First-principles data

formula; space group; system; functional; remark; result
Zr2RuPd; P4/mmm; neutral Ru vacancy, 32-atom cell, from the pure elements; hybrid DFT (HSE06); doubtful: it includes the strain energy of another functional's geometry; formation energy 2.17 eV
Y3PbC; Pm-3m; -; PET-MAD-S 1.6 (machine-learned potential); -; "Hill-averaged shear modulus GH 58.17 GPa; Hill-averaged Young's modulus 140.7 GPa; elastic modulus C11 164.3 GPa; elastic modulus C12 39.04 GPa; elastic modulus C44 55.36 GPa; VRH Poisson's ratio 0.210"